Relaxed structures from a DFT study of an N vacancy near the interface of Al2O3 on Al0.25Ga0.75N(0001)

They can include metastable forms and reference structures, such as a clean host or a free molecule. Learned potentials proposed many of the starting structures, and made any amorphous part.

A periodic cell (Al71Ga56H4N74O79, charge -2, net moment 1 μB), relaxed in HSE06:
284
Lattice="11.4785 0 0 -0.4415 11.47 0 -0.3357 -0.4538 23.5157" pbc="T T T"
N 3.495 0.905 0.019
N 5.585 3.191 0.033
N 2.528 4.023 0.143
N 7.861 5.5 0.06
N 0.81 10.102 0.059
N 0.367 1.692 0.219
N 8.741 2.411 0.163
N 10.982 4.81 0.155
N 4.735 6.292 0.172
N 6.933 8.605 0.175
N 3.966 9.362 0.221
N 6.549 0.184 0.317
N 1.753 7.097 0.268
N 10.056 7.852 0.325
N 9.126 10.933 0.328
Al 5.179 1.471 0.742
Ga 7.359 3.73 0.706
Ga 2.188 2.199 0.761
Ga 10.494 3.017 0.788
Ga 4.327 4.48 0.782
Ga 9.585 6.011 0.835
Ga 6.553 6.773 0.782
Al 3.518 7.595 0.804
Ga 2.574 10.636 0.771
Ga 10.97 11.344 0.833
Al 8.296 0.73 0.897
Ga 1.247 5.301 0.886
Ga 0.378 8.358 0.879
Ga 8.681 9.1 0.909
Al 5.678 9.851 0.862
N 3.486 7.6 2.646
N 5.17 1.404 2.676
N 2.153 2.193 2.721
N 10.528 2.985 2.725
N 7.398 3.732 2.693
N 4.316 4.499 2.724
N 6.551 6.805 2.721
N 5.684 9.911 2.736
N 2.551 10.681 2.716
N 8.25 0.695 2.766
N 1.267 5.377 2.84
N 9.622 6.016 2.77
N 0.417 8.308 2.803
N 8.736 9.098 2.812
N 10.955 11.373 2.766
Al 6.507 0.193 3.349
Ga 5.632 3.206 3.34
Al 3.435 0.938 3.355
Ga 0.367 1.7 3.384
Ga 8.743 2.487 3.374
Ga 2.546 4.013 3.41
Ga 10.971 4.769 3.435
Ga 7.844 5.511 3.378
Ga 4.772 6.298 3.354
Ga 10.086 7.809 3.412
Ga 6.962 8.586 3.411
Ga 3.886 9.38 3.355
Ga 0.815 10.1 3.446
Ga 9.169 10.891 3.41
Al 1.816 7.149 3.524
N 6.517 0.185 5.246
N 3.383 0.889 5.264
N 0.291 1.702 5.334
N 8.759 2.461 5.327
N 5.623 3.203 5.291
N 2.503 3.982 5.339
N 7.811 5.526 5.323
N 4.877 6.269 5.289
N 9.923 7.828 5.333
N 3.863 9.423 5.287
N 10.87 4.653 5.359
N 6.968 8.569 5.358
N 0.801 10.093 5.371
N 9.155 10.838 5.358
Ga 3.281 7.481 5.675
Ga 8.27 0.674 5.929
Ga 5.152 1.419 5.897
Ga 7.393 3.728 5.919
Ga 4.28 4.522 5.886
Ga 9.605 6.008 5.927
Al 6.54 6.801 5.909
Ga 0.359 8.067 5.9
Al 8.705 9.087 5.938
Ga 5.61 9.864 5.909
Al 2.529 10.596 5.912
Ga 2.075 2.202 5.952
Al 10.485 2.938 5.96
Ga 1.153 5.451 6.025
Ga 10.949 11.351 5.97
N 4.248 4.481 7.841
N 6.514 6.801 7.804
N 3.378 7.602 7.782
N 8.726 9.095 7.841
N 2.546 10.595 7.824
N -0.08 -0.058 7.936
N 8.262 0.692 7.896
N 5.143 1.435 7.858
N 2.042 2.203 7.942
N 10.469 2.881 7.88
N 7.418 3.688 7.881
N 9.592 5.996 7.883
N 0.315 8.312 7.916
N 5.564 9.864 7.866
N 1.209 5.163 8.083
Ga 5.604 3.23 8.43
Ga 4.706 6.307 8.358
Ga 6.937 8.609 8.431
Al 3.821 9.338 8.415
Ga 6.477 0.176 8.493
Ga 3.378 0.897 8.497
Al 0.313 1.678 8.543
Al 8.725 2.433 8.464
Al 2.554 3.944 8.494
Ga 10.871 4.695 8.527
Ga 7.816 5.517 8.464
Ga 1.648 7.027 8.47
Ga 10.041 7.783 8.495
Ga 0.787 10.073 8.512
Ga 9.177 10.877 8.498
N 4.744 6.273 10.309
N 3.833 9.394 10.342
N 8.755 2.453 10.355
N 5.593 3.259 10.379
N 2.655 3.952 10.421
N 7.784 5.53 10.424
N 6.918 8.691 10.374
N 6.441 0.194 10.463
N 3.358 0.873 10.482
N 0.288 1.673 10.508
N 10.832 4.684 10.513
N 1.675 7.018 10.491
N 10.034 7.749 10.461
N 0.834 10.039 10.505
N 9.196 10.876 10.456
Ga 1.214 5.181 10.848
Ga 7.39 3.708 10.909
Ga 6.473 6.861 10.938
Ga 3.469 7.583 10.948
Ga 5.109 1.504 11.011
Al 10.437 2.918 11.046
Al 4.373 4.557 10.972
Ga 8.728 9.098 10.988
Al 5.565 9.895 10.964
Ga 8.258 0.672 11.056
Ga 2.078 2.211 11.056
Ga 0.324 8.244 11.117
Al 2.54 10.583 11.093
Ga -0.072 -0.195 11.17
Ga 9.513 6.001 11.169
H 8.278 0.701 12.599
O 4.734 4.758 12.749
O 1.135 4.968 12.709
O 6.58 7.343 12.716
O 5.309 9.902 12.715
O 7.334 3.369 12.755
O 3.868 7.475 12.764
O 9.05 8.961 12.822
O 4.743 2.011 12.851
O 10.401 2.954 12.882
O 2.58 10.783 12.904
O 1.878 2.4 12.996
O 8.981 6.114 13.019
O 0.218 7.872 13.048
O -0.257 10.723 12.994
Al 8.137 7.647 13.541
Al 5.69 3.381 13.617
Al 0.524 3.529 13.643
Al 8.756 2.855 13.748
Al 5.305 8.291 13.675
Al 3.986 6.038 13.783
Al 0.825 6.36 13.756
Al 4.155 10.736 13.826
Al 10.564 9.187 13.924
Al 3.334 2.151 13.978
Al 1.135 11.145 14.172
O 8.695 1.286 14.627
O -0.377 5.39 14.612
O 2.399 6.164 14.637
O 6.956 8.56 14.748
O 5.554 0.389 14.815
O 4.152 3.52 14.848
Al 9.323 5.719 14.795
O 5.091 6.777 14.911
O 4.239 9.306 14.863
O 3.116 0.679 14.994
O 9.575 7.615 14.995
O 0.449 0.801 15.057
O 6.689 2.911 15.088
O 9.02 3.965 15.051
O 0.757 9.654 15.126
O 9.482 10.197 15.108
Al 10.176 0.447 15.246
Al 7.05 1.083 15.428
O 0.83 3.355 15.385
O 7.511 5.852 15.546
Al 8.013 9.535 15.823
Al 6.5 7.241 15.999
Al 7.502 4.138 16.186
Al -0.124 4.743 16.318
Al 4.522 0.749 16.35
Al 2.356 6.34 16.408
O 7.28 11.005 16.396
Al 0.552 1.93 16.546
Al 4.366 3.856 16.588
Al 4.025 9.026 16.552
O 2.51 8.094 16.726
O 10.316 1.278 16.771
O 9.743 5.703 16.822
Al 0.99 9.114 16.77
O 0.755 6.114 16.895
Al 9.636 7.483 16.909
O 6.163 1.326 17.032
O 7.978 8.182 16.979
O 3.831 2.263 17.139
O 5.94 4.405 17.248
O 5.304 7.944 17.219
O 3.287 5.118 17.278
O 10.809 8.779 17.3
O 3.958 10.658 17.294
O -0.207 3.405 17.538
O 8.502 3.701 17.663
Al 7.181 0.279 17.919
Al 9.626 2.386 17.943
O 1.507 1.32 17.979
O 1.569 9.808 18.356
O 8.5 1.105 18.639
Al 9.089 5.247 18.553
Al 3.281 2.247 18.821
O 9.726 7.136 18.863
Al 5.069 7.591 18.947
Al 10.281 9.204 18.982
Al 1.526 -0.078 19.096
Al 5.898 4.547 19.077
O 5.909 10.709 19.081
O 2.105 3.598 19.188
Al 2.93 5.223 19.239
O 8.686 10.026 19.201
Al 4.086 10.582 19.211
O -0.628 10.923 19.188
Al 0.277 3.382 19.33
O 4.653 5.925 19.3
O 3.745 8.742 19.255
O 1.697 6.57 19.361
O 3.397 0.536 19.455
O 10.565 2.069 19.476
O 4.79 3.194 19.537
O 10.66 4.862 19.454
Al 1.946 8.374 19.524
Al 9.852 0.397 19.565
O 7.547 5.119 19.575
Al -0.18 6.576 19.686
Al 7.116 9.609 19.722
O 6.5 8.021 19.798
O 0.126 8.426 19.951
O 1.589 -0.335 21.013
O 6.734 2.031 21.222
O 0.555 3.553 21.213
O 3.054 5.035 21.163
O 3.984 10.552 21.171
O 9.291 0.532 21.287
O 2.056 8.608 21.333
O 3.397 2.214 21.427
Al 5.234 2.862 21.448
O 5.807 4.688 21.394
O 10.811 6.281 21.449
O 8.965 3.776 21.486
Al 7.608 5.05 21.529
O 7.243 9.682 21.487
Al 3.178 0.389 21.567
O 8.024 6.851 21.598
O 4.825 7.569 21.575
O 10.024 9.201 21.61
Al 0.483 9.53 21.64
Al 8.346 2.051 21.792
Al 2.24 3.571 21.784
Al 10.614 4.472 21.776
Al 4.479 5.817 21.834
Al 6.631 7.999 21.761
Al 3.679 8.943 21.889
Al 9.635 7.462 22.022
Al 8.752 10.4 22.032
H 0.027 1.214 22.716
H 6.241 -0.282 22.81
H 1.354 6.636 22.767

A periodic cell (Al142Ga112H8N149O158, charge +3), relaxed in HSE06:
569
Lattice="11.037 11.47 0 -11.92 11.47 0 -0.3357 -0.4538 23.5157" pbc="T T T"
N -8.427 12.349 0.013
N 3.045 12.363 0.014
N -6.341 14.646 0.05
N 2.542 3.979 0.094
N -0.558 4.784 0.087
N -3.648 5.496 0.073
N 0.796 10.119 0.056
N 8.269 13.868 0.149
N 5.128 14.653 0.051
N 2.085 15.474 0.115
N -0.971 16.27 0.107
N -4.072 16.962 0.071
N 0.357 21.562 0.062
N 0.353 1.682 0.2
N 4.728 6.282 0.181
N -4.573 8.594 0.185
N 6.922 8.595 0.19
N -7.539 9.328 0.249
N 3.957 9.352 0.234
N -0.088 13.168 0.197
N -3.197 13.87 0.153
N 4.262 17.762 0.203
N -1.472 7.847 0.317
N -2.37 10.925 0.326
N 9.112 10.924 0.327
N -5.388 11.633 0.317
N 6.091 11.644 0.315
N 1.289 18.554 0.278
N -1.881 19.317 0.325
N 1.728 7.086 0.501
Ga -1.024 2.987 0.732
Ga 1.183 5.125 0.747
Ga -8.917 10.616 0.749
Ga 2.569 10.641 0.741
Al -6.747 12.925 0.719
Al 4.727 12.938 0.72
Ga -9.734 13.623 0.704
Ga 1.74 13.662 0.714
Ga -1.45 14.491 0.741
Ga -4.569 15.187 0.677
Ga 6.893 15.189 0.677
Ga -7.591 15.928 0.744
Ga -1.928 5.994 0.79
Ga -4.956 6.764 0.772
Al 3.593 7.608 0.799
Ga 0.251 8.454 0.817
Al 5.68 9.853 0.844
Ga -0.541 11.376 0.796
Ga 3.871 15.938 0.76
Ga 0.777 16.729 0.794
Ga -2.342 17.473 0.797
Ga -5.358 18.232 0.764
Al 3.038 19.044 0.84
Ga -0.088 19.823 0.846
Ga -0.967 22.803 0.799
Ga -2.847 9.107 0.888
Ga 8.672 9.096 0.892
Al -5.829 9.838 0.852
Al -3.646 12.195 0.874
Al 7.838 12.189 0.871
Al 1.68 7.047 2.626
N -0.971 2.97 2.699
N 4.306 4.494 2.722
N 1.225 5.27 2.741
N -4.964 6.799 2.734
N 6.523 6.798 2.732
N 3.439 7.574 2.709
N -5.829 9.893 2.743
N 5.657 9.896 2.741
N -8.935 10.668 2.716
N 2.545 10.667 2.719
N -0.537 11.376 2.748
N 10.943 11.373 2.748
N -6.755 12.865 2.672
N 4.721 12.865 2.671
N -9.772 13.639 2.695
N 1.706 13.641 2.696
N -1.412 14.445 2.7
N -4.528 15.196 2.687
N 6.949 15.199 2.686
N 3.866 15.963 2.724
N 2.95 19.032 2.73
N -1.87 6.015 2.762
N 0.368 8.325 2.793
N -2.764 9.092 2.814
N 8.721 9.093 2.814
N -3.685 12.154 2.757
N 7.795 12.154 2.753
N 0.792 16.774 2.752
N -2.309 17.487 2.757
N -0.054 19.779 2.791
Ga 0.358 1.692 3.34
Ga 2.555 3.961 3.317
Ga -3.666 5.502 3.347
Ga 4.768 6.271 3.32
Ga -7.622 9.364 3.338
Ga 3.874 9.388 3.316
Al -5.424 11.652 3.33
Al 6.057 11.665 3.321
Al -8.479 12.392 3.32
Al 2.996 12.413 3.328
Ga -0.082 13.185 3.338
Ga -3.188 13.947 3.344
Ga 8.277 13.944 3.336
Ga -6.28 14.658 3.307
Ga 5.185 14.67 3.309
Ga 2.101 15.453 3.336
Ga -4.079 16.967 3.341
Ga 4.298 17.754 3.345
Ga -0.552 4.74 3.353
Ga -1.438 7.803 3.357
Ga -4.548 8.579 3.39
Ga 6.956 8.581 3.388
Ga 0.805 10.138 3.375
Ga -2.327 10.896 3.38
Ga 9.159 10.891 3.383
Ga -0.971 16.222 3.371
Al 1.234 18.515 3.368
Ga -1.852 19.277 3.374
Ga 0.362 21.583 3.39
N -5.402 11.648 5.235
N 6.076 11.666 5.227
N -8.509 12.356 5.245
N 0.308 1.728 5.31
N -2.719 2.474 5.301
N 2.553 3.972 5.284
N -0.576 4.699 5.331
N -3.669 5.546 5.308
N -6.691 6.312 5.305
N 4.809 6.302 5.294
N -1.472 7.834 5.323
N -4.516 8.56 5.346
N -7.647 9.383 5.292
N 3.837 9.405 5.281
N -10.659 10.129 5.339
N 0.821 10.148 5.333
N -2.308 10.835 5.343
N 9.166 10.842 5.34
N 2.955 12.363 5.251
N -0.13 13.213 5.301
N -3.139 13.943 5.308
N -6.282 14.688 5.274
N 5.194 14.688 5.272
N 2.098 15.448 5.291
N -0.992 16.18 5.334
N -4.095 17.002 5.3
N 1.219 18.506 5.269
N -1.888 19.309 5.328
N 6.982 8.562 5.35
Al -1.024 2.907 5.945
Ga -4.083 3.733 5.915
Ga 4.333 4.488 5.911
Ga -1.906 6.019 5.946
Al -4.966 6.803 5.906
Ga -8.057 7.579 5.912
Al -2.817 9.105 5.928
Al 8.743 9.087 5.927
Ga -5.869 9.872 5.911
Ga 5.688 9.918 5.914
Al -8.932 10.616 5.922
Al 2.55 10.654 5.941
Ga 7.842 12.15 5.923
Ga -3.647 12.157 5.924
Ga -6.74 12.894 5.899
Ga 4.726 12.913 5.898
Ga -9.815 13.587 5.949
Ga 1.655 13.677 5.945
Al -1.423 14.445 5.944
Ga -4.501 15.197 5.914
Ga 3.869 15.98 5.887
Ga 0.781 16.727 5.947
Ga -2.301 17.497 5.918
Al -5.326 18.263 5.906
Ga -0.095 19.795 5.933
Ga -0.095 -0.094 5.962
Ga 3.825 7.705 6.036
Ga -0.568 11.467 5.966
Ga 1.118 4.838 6.1
Ga 0.038 8.628 6.075
N 4.268 4.493 7.837
N -4.947 6.808 7.793
N 6.527 6.805 7.788
N -2.723 9.095 7.818
N 8.748 9.099 7.822
N -8.915 10.609 7.821
N 2.563 10.606 7.829
N -6.763 12.915 7.848
N 4.716 12.914 7.846
N 3.826 15.966 7.827
N -0.06 -0.048 7.916
N 2.057 2.231 7.917
N -0.983 2.908 7.852
N -4.044 3.699 7.866
N 1.246 5.21 7.939
N -1.865 6.01 7.872
N -8.048 7.623 7.863
N 3.436 7.62 7.865
N 0.339 8.318 7.892
N -5.896 9.877 7.857
N 5.579 9.874 7.851
N -0.5 11.418 7.916
N -3.636 12.173 7.88
N 7.839 12.174 7.878
N 1.613 13.698 7.919
N -1.422 14.375 7.853
N -4.483 15.17 7.864
N 0.808 16.697 7.922
N -2.303 17.483 7.858
N -0.096 19.787 7.881
Ga -6.729 6.299 8.415
Ga -4.531 8.617 8.444
Ga 6.968 8.62 8.447
Ga -6.279 14.691 8.45
Ga 5.178 14.708 8.442
Al -2.742 2.444 8.467
Al 2.601 3.942 8.524
Ga -3.661 5.518 8.478
Ga 4.787 6.265 8.454
Ga 1.675 7.05 8.505
Ga -1.463 7.78 8.549
Al -7.626 9.376 8.47
Al 3.86 9.412 8.501
Ga -10.671 10.091 8.54
Ga -2.292 10.889 8.511
Ga 9.194 10.883 8.504
Ga -5.421 11.659 8.506
Ga 6.058 11.671 8.51
Ga -8.519 12.38 8.521
Ga 2.955 12.41 8.519
Al -3.169 13.919 8.462
Al 2.128 15.445 8.481
Ga -1.011 16.192 8.508
Ga -4.068 16.987 8.474
Ga 1.236 18.525 8.508
Ga -1.86 19.263 8.508
Al 0.327 1.682 8.555
Ga -0.623 4.704 8.557
Ga 0.819 10.132 8.578
Al -0.113 13.17 8.552
N -2.7 2.47 10.343
N -6.708 6.278 10.332
N 4.768 6.277 10.348
N -3.143 13.94 10.341
N 2.654 3.979 10.408
N -3.667 5.536 10.42
N -4.539 8.7 10.372
N 6.936 8.698 10.372
N -7.625 9.415 10.363
N 3.852 9.411 10.373
N -2.262 10.88 10.448
N 9.214 10.883 10.446
N -6.317 14.741 10.377
N 5.162 14.738 10.373
N 2.21 15.449 10.388
N -4.111 17.007 10.416
N -1.859 19.23 10.45
N 0.303 1.684 10.497
N -0.604 4.697 10.495
N 1.692 7.028 10.452
N -1.418 7.758 10.468
N -10.629 10.044 10.501
N 0.85 10.042 10.512
N -5.46 11.678 10.463
N 6.017 11.674 10.462
N -8.554 12.364 10.482
N 2.924 12.361 10.479
N -0.138 13.149 10.495
N -1.045 16.169 10.474
N 1.253 18.5 10.477
Ga -4.077 3.713 10.925
Ga 1.236 5.199 10.911
Ga -4.512 15.185 10.926
Ga 0.794 16.672 10.893
Al 4.391 4.555 11.011
Ga -4.98 6.866 10.968
Ga 6.513 6.867 10.976
Ga -7.984 7.598 10.974
Ga 3.497 7.598 10.989
Ga -2.741 9.113 11.021
Ga 8.752 9.106 11.008
Al -5.888 9.909 10.992
Al 5.6 9.91 11.003
Ga -6.797 12.983 11.039
Ga 4.681 12.986 11.036
Al -1.463 14.405 11.047
Al 3.941 16.031 10.989
Ga 2.081 2.22 11.091
Al -1.024 2.922 11.064
Al -8.926 10.598 11.116
Al 2.554 10.607 11.126
Ga -3.641 12.161 11.062
Ga 7.841 12.155 11.063
Ga 1.642 13.705 11.077
Ga -0.101 19.723 11.15
Ga -1.951 6.009 11.199
Ga 0.338 8.255 11.163
Ga -11.979 11.279 11.192
Ga -0.507 11.293 11.203
Ga -2.379 17.482 11.179
H -3.593 12.171 12.599
H 7.871 12.178 12.601
O 1.164 5 12.729
O -4.864 7.356 12.724
O 6.604 7.36 12.729
O -6.143 9.91 12.728
O 5.323 9.912 12.733
O 6.895 14.834 12.749
O 4.301 16.23 12.749
O 0.719 16.463 12.718
O -7.588 7.48 12.769
O 3.874 7.476 12.78
O -2.397 8.951 12.83
O -7.19 13.503 12.845
O 4.295 13.489 12.845
O -4.585 14.828 12.75
O -7.17 16.237 12.761
O -2.844 20.43 12.824
O -1.076 2.982 12.878
O -8.884 10.789 12.907
O 2.586 10.78 12.909
O -1.516 14.448 12.867
O 1.873 2.438 12.998
O -2.471 6.109 13.017
O 0.25 7.867 13.044
O -0.238 10.72 12.992
O 1.434 13.899 12.99
O -2.919 17.583 13.004
O -0.203 19.342 13.045
O -0.679 22.201 12.992
Al -3.314 7.646 13.573
Al 5.25 14.85 13.632
Al -6.225 14.851 13.639
Al -3.754 19.12 13.568
Al 0.503 3.575 13.686
Al -6.148 8.296 13.698
Al 5.328 8.302 13.708
Al 0.065 15.044 13.673
Al -2.73 2.85 13.766
Al 4.003 6.039 13.813
Al 0.847 6.374 13.806
Al -7.311 10.736 13.838
Al 4.157 10.745 13.847
Al -3.162 14.318 13.755
Al 3.561 17.511 13.796
Al 0.401 17.842 13.788
Al -0.897 9.189 13.966
Al -8.597 13.634 13.995
Al 2.882 13.629 13.987
Al -1.336 20.662 13.954
Al 1.141 11.147 14.198
Al -10.335 11.151 14.197
O -0.358 5.344 14.598
O -3.223 12.745 14.62
O 8.26 12.744 14.622
O -0.803 16.815 14.588
O 1.978 17.639 14.645
O 2.421 6.166 14.662
Al -2.139 5.702 14.808
O -4.5 8.561 14.759
O 6.973 8.568 14.758
O -6.369 11.875 14.812
O 5.115 11.872 14.819
O 3.719 14.992 14.842
Al -2.583 17.173 14.795
O -6.361 6.779 14.909
O 5.112 6.79 14.92
O -7.225 9.306 14.866
O 4.244 9.31 14.87
O -7.765 15.003 14.85
O -1.865 7.597 14.991
O 2.675 12.14 14.983
O -8.812 12.152 14.993
O -2.32 19.069 14.985
O 0.452 0.795 15.08
O -2.444 3.954 15.062
O 0.746 9.634 15.123
O -1.995 10.192 15.122
O 9.487 10.195 15.119
O 0.007 12.261 15.073
O -5.219 14.382 15.087
O 6.271 14.379 15.078
O -2.892 15.425 15.051
O 0.307 21.11 15.119
Al -1.748 11.915 15.267
Al 9.736 11.916 15.269
O 0.849 3.352 15.414
Al -4.867 12.553 15.437
Al 6.617 12.551 15.438
O 0.408 14.819 15.401
O -3.943 5.855 15.534
O -4.393 17.325 15.529
Al -3.466 9.545 15.849
Al 8.018 9.545 15.844
Al -4.962 7.237 16.01
Al 6.523 7.243 16.014
Al -3.971 4.139 16.186
Al -4.411 15.612 16.183
Al -0.112 4.742 16.339
Al -0.555 16.212 16.327
Al 2.367 6.347 16.432
O -4.2 11.014 16.41
O 7.283 11.012 16.412
Al -7.396 12.22 16.354
Al 4.088 12.222 16.356
Al 1.922 17.819 16.415
Al 0.555 1.932 16.567
Al -7.443 9.027 16.555
Al 4.037 9.029 16.558
Al 0.11 13.403 16.559
Al -7.562 15.325 16.595
Al 3.912 15.328 16.584
O -8.957 8.099 16.729
O 2.524 8.098 16.741
O -1.162 1.297 16.785
O -1.721 5.689 16.828
Al 0.994 9.1 16.775
O -1.605 12.759 16.783
O -2.167 17.158 16.813
Al 0.55 20.57 16.769
O 0.747 6.148 16.866
Al -1.827 7.469 16.913
O 0.302 17.62 16.851
Al -2.27 18.938 16.908
O -3.481 8.174 16.985
O -5.764 12.806 17.035
O 5.72 12.807 17.036
O -3.928 19.642 16.98
O -8.102 13.731 17.133
O 3.379 13.731 17.126
O -6.163 7.944 17.222
O 5.312 7.945 17.23
O -5.987 15.893 17.231
O 5.491 15.886 17.222
O 3.271 5.108 17.309
O -0.666 8.769 17.308
O -7.52 10.658 17.297
O 3.958 10.659 17.302
O 2.828 16.58 17.287
O -1.113 20.245 17.299
O -0.198 3.424 17.572
O -0.644 14.887 17.555
O -2.985 3.708 17.676
O -3.428 15.177 17.669
Al -4.754 11.759 17.932
Al 6.727 11.756 17.932
Al -1.87 2.386 17.961
O -10.407 12.815 18.022
O 1.075 12.804 18
Al -2.308 13.858 17.954
O -9.915 9.804 18.357
O 1.567 9.802 18.364
Al -2.401 5.244 18.567
Al -2.835 16.716 18.556
O -3.43 12.574 18.652
O 8.047 12.575 18.655
Al -8.66 13.694 18.807
Al 2.811 13.704 18.798
O -1.747 7.097 18.877
Al -6.415 7.582 18.942
Al 5.067 7.586 18.949
O -2.193 18.575 18.859
Al -1.193 9.222 18.971
Al -6.026 16.014 19.047
Al 5.44 16.016 19.038
Al -1.637 20.686 18.969
O -5.574 10.704 19.087
O 5.903 10.705 19.088
Al -10.398 11.381 19.103
Al 1.084 11.388 19.095
Al 2.925 5.222 19.244
O -2.788 10.016 19.234
O 8.687 10.018 19.228
Al -7.391 10.564 19.207
Al 4.086 10.577 19.209
O -0.629 10.93 19.184
O 1.662 15.063 19.219
Al 2.48 16.693 19.238
O -1.074 22.398 19.18
Al 0.281 3.344 19.342
O 2.112 3.586 19.255
O 4.649 5.923 19.331
O -7.74 8.73 19.265
O 3.741 8.733 19.291
Al -0.165 14.832 19.335
O 4.204 17.389 19.302
O 1.679 6.563 19.361
O 1.236 18.034 19.35
O -0.931 2.062 19.49
Al 1.942 8.367 19.527
O -8.521 11.988 19.473
O 2.952 11.999 19.471
O -1.366 13.535 19.482
O -7.132 14.664 19.527
O 4.339 14.665 19.523
O -1.28 16.309 19.511
Al 1.498 19.836 19.52
O -0.846 4.83 19.551
O -3.962 5.12 19.575
Al -2.072 11.867 19.565
Al 9.402 11.86 19.567
O -4.392 16.592 19.575
Al -0.181 6.576 19.704
Al -4.371 9.603 19.724
Al 7.108 9.606 19.727
Al -0.628 18.045 19.692
O -4.993 8.015 19.811
O 6.49 8.016 19.816
O 0.115 8.437 19.962
O -0.33 19.902 19.955
O -10.338 11.122 21.019
O 1.143 11.122 21.017
O 0.538 3.507 21.231
O 3.033 5.047 21.183
O -7.493 10.524 21.191
O 3.982 10.542 21.187
O -5.21 13.454 21.229
O 6.249 13.458 21.229
O 0.099 14.989 21.22
O 2.591 16.513 21.171
O -9.439 8.584 21.342
O -2.628 11.998 21.295
O 8.84 11.998 21.294
O 2.038 8.576 21.361
O -8.502 13.661 21.428
O 2.96 13.675 21.432
Al -6.693 14.314 21.395
Al 4.768 14.326 21.396
O -6.123 16.133 21.423
O 5.336 16.143 21.43
O -2.573 3.761 21.474
Al -3.911 5.039 21.501
O -0.65 6.299 21.482
O -4.248 9.668 21.499
O 7.227 9.675 21.501
Al -8.734 11.834 21.533
Al 2.739 11.853 21.533
O -2.993 15.232 21.477
Al -4.329 16.511 21.5
O -1.108 17.76 21.458
Al -0.91 4.46 21.648
O -3.476 6.833 21.607
O -6.665 7.553 21.601
O 4.822 7.559 21.609
O -1.459 9.194 21.638
Al 0.465 9.524 21.603
O -3.908 18.309 21.612
O -1.902 20.666 21.63
Al 0.027 20.985 21.62
Al 2.244 3.538 21.703
Al -4.87 7.989 21.745
Al 1.791 15.028 21.74
Al -1.333 15.936 21.693
Al 4.48 5.807 21.811
Al 6.625 7.992 21.75
Al -3.592 13.506 21.767
Al 7.869 13.501 21.761
Al 4.014 17.28 21.846
Al -7.817 8.917 21.893
Al 3.672 8.931 21.867
Al -1.871 7.458 21.993
Al -2.74 10.395 22.016
Al 8.742 10.392 22.019
Al -2.295 18.929 22.011
H 0.01 1.204 22.696
H -0.432 12.696 22.693
H -5.697 11.16 22.808
H 5.783 11.176 22.806
H 0.922 18.125 22.775
H 1.335 6.656 22.994
